Calculated properties

According to DFT-HSE06, ScOI in C2/m has a volume of 24 Å³ per atom.
According to DFT-r2SCAN, MoNaO₂ in R-3m, #166 has a volume of 10 Å³ per atom.
At the DFT-r2SCAN level, ZnGe₂I₆ in Pm, #6 shows a volume of 39 Å³ per atom.
According to DFT-r2SCAN, LaLi₃N₂ in Ia-3, #206 has a volume of 13 Å³ per atom.
According to r²SCAN+rVV10, ScCuTe₂ in P3m1, #156 has a volume of 26 Å³ per atom.
According to DFT-r2SCAN, Zr₂LaN₃ in P-3m1, #164 has a volume of 14 Å³ per atom.
According to DFT-r2SCAN, Mg₉W₁₂O₂H₂S₂₄Br₁₆ in C2, #5 has a volume of 22 Å³ per atom.
At the DFT-r2SCAN level, ordered Hf₀.₇₅Ti₀.₂₅ in P-6m2, #187 shows a volume of 21 Å³ per atom.